Q: What does ωB97M-V without VV10//ωB97X-D3(BJ) give for gaseous CaCl2 (name: calcium dichloride)?
A: The dipole moment is 0.00 D.

Q: What does HSE06 on r2SCAN geometries give for a Zn atom (bonded to 4 O at 1.94 to 2.07 Å) in non-crystalline In–Ga–Zn oxide with [In]:[Ga]:[Zn] = 5:1:3 (defect-free, melt-quenched sample 4) (remark: such values missed their lab check; a learned potential made the glass)?
A: The quadrupole coupling C_Q of ⁶⁷Zn is 19.5 MHz.

Task: estimate the rev-vdW-DF2 result for the band of the bend of GeH bonded to three Ge (2 modes per cell) at the reacting site before the step AsH3(g) → AsH2* + H* (at two bonded surface atoms (bare Ge and bare Ge)) on otherwise H-covered Ge(110) (1.4 nm² cell) (remark: not checked against measurements).
Answer: infrared intensity (per cell, field normal to the surface) 1.7 km/mol

Q: What does DFT-r2SCAN give for N on O's site in amorphous In-Ga oxide (In:Ga = 1:2) (at an O site originally bonded to Ga at 1.84 Å, Ga at 1.88 Å, In at 2.17 Å) (remark: a learned potential made the glass; not checked against measurements, and a related check on crystals missed; a single hole may be bound too weakly; one site in one model; includes a lasting rearrangement of the glass)?
A: The effective correlation energy U is 0.21 eV.

Q: What does DFT-PBEsol give for the W_4 cluster on α-cristobalite SiO2(101) with 4.9 Si-CH3 groups per nm² (most stable structure located, not reacted with the substrate) (remark: the same calculation in r2SCAN+rVV10 missed its lab check; rests on an intact structure that is metastable against reacting with the surface)?
A: The binding energy per atom against isolated adatoms (positive if bound) is 4.38 eV and the energy to detach one atom as an isolated adatom is 6.10 eV.

Task: estimate the PBEsol on HSE06 geometries result for O_{i}-C_{N} in beta-Si3N4 (charge +2, spin 1/2, on the N site with 3 Si at a mean 1.73 Å, about C1 symmetry, nucleus: Si with 4 N at 1.70 to 1.92 Å, 2.75 Å from the atom with the most spin).
Answer: net spin on the atom (in its Voronoi cell) 0.026 electrons

Task: estimate the rev-vdW-DF2 result for CH3NH2 adsorbate on Mo3Si(110), Si-terminated.
Answer: shortest bond from adsorbate N to surface Mo 2.31 Å, C-H bond length within the adsorbate 1.10 Å, C-N bond length within the adsorbate 1.48 Å and N-H bond length within the adsorbate 1.02 Å

Q: What does RPBE on rescaled rev-vdW-DF2 geometries give for B in place of one Rh atom 0.5 Å below the Si-terminated MnP-type RhSi(011) surface (axes b < a < c, B relaxes off the site) (remark: the same calculation in rev-vdW-DF2 missed its lab check on pure metals)?
A: The substitution energy (B taken from gaseous BH3 minus 3/2 H2, Rh returned to solid Rh) is 2.13 eV and the segregation energy (from the like site 3.3 Å deep, negative if this site is favored) is -0.49 eV.

Q: What does LAK on r2SCAN geometries give for a Ga atom (with a share of the trapped electrons; neighbours O at 1.90, 1.92 and 1.94 Å; nearest metal Zn at 2.59 Å; 3.98 Å from the defect) at an O vacancy holding one H (charge -1; as H on metal; the missing O was bonded to 1 In, 2 Ga and 1 Zn; nearest metals Ga at 1.8 Å, Ga at 2.1 Å, In at 2.3 Å, Zn at 2.4 Å and In at 3.7 Å) in amorphous InGaZnO4 (a-InGaZnO4) (remark: such values missed their lab check; a learned potential made the glass; metals trap two of the electrons, and in HSE06 such forms are almost never as stable as charge +1)?
A: The quadrupole coupling C_Q of ⁷¹Ga is 11.5 MHz and the field-gradient asymmetry η is 0.56.

Task: estimate the B3LYP-D4/C-PCM with no outer waters result for aqueous [In(C4H4O6)(H2O)4]⁺ (octahedral, singlet, ligand bound by 1 alcohol O and 1 carboxyl O, protonated at alcohol O and carboxyl O; ligand, in any protonation state: L-tartrate).
Answer: bond length from In to the ligand's alcohol O 2.102 Å, bond length from In to the ligand's carboxyl O 2.164 Å, shortest bond length from In to water 2.207 Å and longest bond length from In to water 2.238 Å

Task: estimate the RPBE result for HCHO on unpassivated TiN(100) (adsorbed without dissociation, 0.86/nm²) (remark: the same calculation in r2SCAN+rVV10 missed its lab check).
Answer: adsorption energy (negative if bound) -0.69 eV

Task: estimate the transition-state theory on HSE06-D3(BJ)//r2SCAN+rVV10 result for H2 adsorbed on Si(100)-(2×1), with one H on each dimer atom, carrying the product of Si-H* + MoCl5 → Si-MoCl4* + HCl (1.18 nm² supercell, gas pressure 10 Pa) (remark: not checked against measurements).
Answer: log10 of the equilibrium fractional coverage by the intact molecule, ignoring reactions (250 °C) -7.0

Q: What does RPBE//rev-vdW-DF2 give for AlH2(acac) adsorbed on Al/Co-terminated CoAl(110) (acac: acetylacetonate) (remark: the same calculation in rev-vdW-DF2 missed its lab check; some starts fell apart, so it may be short-lived)?
A: The adsorption energy (negative if bound) is -2.52 eV and the formation energy (against Al(s), CH4(g), H2O(g) and H2(g)) is 2.67 eV.

Q: What does DFT-HSE06 give for V_Si near SiO2/4H-SiC on the polar (0001) and (000-1) faces (4H-SiC(000-1)/SiO2, C face, interface 2, 3.8 Å inside the SiC, site coordination 4 C) (remark: one site in one model; this method missed its lab check)?
A: The transition level above valence band of amorphous SiO2 (-2/-3) is 5.34 eV and the transition level below conduction band of amorphous SiO2 (-2/-3) is 2.13 eV.

Task: estimate the DFT-r2SCAN result for ferroelectric Pca21-phase Hf0.5Zr0.5O2 with uncompensated V_O (3.12% of O sites) (coherently strained (111) film, -2% biaxial, disorder represented by one Hf16Zr16O62 quasirandom cell, single ferroelectric domain, 1-axis long, 3-axis parallel to the fluorite-referenced polarization) (remark: not checked against measurements).
Answer: elastic constant C44 94 GPa, elastic constant C55 98 GPa and elastic constant C66 138 GPa

Task: estimate the DFT-r2SCAN result for hydrogen hopping between interstitial positions in cubic CaF2 (path: the lowest for long-range travel, charge +1) (remark: not checked against measurements).
Answer: migration barrier 0.51 eV, migration volume (positive if pressure raises the barrier) 0.4 Å³, slope of the migration barrier with tensile biaxial strain in the (001) plane (minimum over orientations) -12 meV/%, slope of the migration barrier with tensile biaxial strain in the (001) plane (maximum over orientations) 14 meV/%, slope of the migration barrier with tensile strain under uniaxial stress along [110] (minimum over orientations) -22 meV/% and slope of the migration barrier with tensile strain under uniaxial stress along [110] (maximum over orientations) 16 meV/%